Computed values

According to r2SCAN, Ca8Cu3Ag (P422) has a formation energy of -0.06 eV atom⁻¹.

At the HSE06 level, In5NAs3Sb (R3m) shows a formation energy of -0.05 eV atom⁻¹.